1. bare Mo(110), reaction MoO2Cl2 → MoOCl2* + O* at a full inhibitor layer of hexanethiol (bound by HexSH → C6H13S* + ½ H2; 5.9 per nm²), less one molecule per cell,, 1.54 nm² cell: r2SCAN+rVV10 (remark: the inhibitors move aside, over an unknown barrier; the reference layer relaxed to a lower form) shorter active Mo-O distance in the transition state 2.04 angstrom, TS Mo···O distance, longer reacting contact 2.29 angstrom
2. bare Pt(111), reaction [C4H7O]* + MoCl5 → Cl* + [C4H7O]MoCl4* at a full inhibitor layer of butanal (bound by butanal → C4H7O* + ½ H2; 5.4 per nm²), 1.67 nm² cell: r2SCAN+rVV10 (remark: an unconfirmed saddle; the reference layer relaxed to a lower form) transition-state Mo–O distance (reacting atoms) 2.12 angstrom, transition-state Mo–Cl distance (reacting atoms) 3.07 angstrom, transition-state Cl–Pt distance (reacting atoms) 2.38 angstrom
3. wurtzite-phase ZnO(0001) hydroxylated to a coverage of 5.6 bridge-bonded OH per nm², reaction MoCl5 → MoCl4* + Cl* at a full inhibitor layer of (dimethylamino)trimethylsilane (bound by SiMe3(NMe2) + H* → SiC3H9* + C2H7N; 2.8 per nm²), 1.44 nm² cell: r2SCAN+rVV10 (remark: the polar slab has an unscreened field) transition-state Mo–O distance (reacting atoms) 1.96 angstrom, transition-state Cl–Zn distance (reacting atoms) 3.16 angstrom, transition-state Mo–Cl distance (reacting atoms) 2.41 angstrom, transition-state O–Zn distance (reacting atoms) 2.57 angstrom
4. non-crystalline Al₂O₃ with 7.2 surface OH groups per square nanometer, reaction MoCl5 → MoCl4* + Cl* at a full inhibitor layer of octylphosphonic acid (bound by OctPO3H2 → OctPO3H2*; 4.5 per nm²), less one molecule per cell,, 1.11 nm² cell: r2SCAN+rVV10 (remark: an unconfirmed saddle; one patch of a glass that a learned potential made; the reference layer relaxed to a lower form; the slab has a lower form) transition-state Mo–O distance (reacting atoms) 2.01 angstrom, transition-state Cl–Al distance (reacting atoms) 2.56 angstrom, transition-state Mo–Cl distance (reacting atoms) 2.51 angstrom, transition-state O–Al distance (reacting atoms) 2.31 angstrom
5. OH-terminated a-WO₃ (4.1 OH/nm²) as a model for tungsten native oxide, reaction [C2H5O]* + MoCl5 → Cl* + [C2H5O]MoCl4 at a full inhibitor layer of ethanol (bound by EtOH + OH* → C2H5O* + H2O; 3.4 per nm²), 1.46 nm² cell: r2SCAN+rVV10 (remark: an unconfirmed saddle; one patch of a glass that a learned potential made) transition-state Mo–O distance (reacting atoms) 2.65 angstrom, transition-state Cl–W distance (reacting atoms) 3.38 angstrom, transition-state Mo–Cl distance (reacting atoms) 2.33 angstrom, transition-state O–W distance (reacting atoms) 1.98 angstrom
6. wurtzite CoO(0001) with 5.7 bridging OH per nm² (a model of native cobalt oxide), reaction MoO2Cl2 → MoO2Cl* + Cl* at a full inhibitor layer of butylphosphonic acid (bound by BuPO3H2 → PC4H10O3* + H*; 2.8 per nm²), 1.40 nm² cell: r2SCAN+rVV10 transition-state Mo–O distance (reacting atoms) 2.52 angstrom, transition-state Cl–Co distance (reacting atoms) 4.16 angstrom, transition-state Mo–Cl distance (reacting atoms) 2.47 angstrom
7. W(110) (clean surface), reaction [C2H5O]* + MoF6 → F* + [C2H5O]MoF5 at a full inhibitor layer of ethanol (bound by EtOH → C2H5O* + ½ H2; 6.7 per nm²), 1.48 nm² cell: r2SCAN+rVV10 transition-state Mo–O distance (reacting atoms) 2.67 angstrom, transition-state Mo–F distance (reacting atoms) 2.74 angstrom, transition-state F–W distance (reacting atoms) 2.95 angstrom
8. bare TiN(100), reaction [C2H3O2]* + Mo(CO)6 → [C2H3O2]Mo(CO)5* + CO at a full inhibitor layer of acetic acid (bound by AcOH → C2H3O2* + ½ H2; 5.6 per nm²), 1.78 nm² cell: r2SCAN+rVV10 (remark: other bonds change too) transition-state Mo–O distance (reacting atoms) 2.63 angstrom, transition-state Mo–C distance (reacting atoms) 2.68 angstrom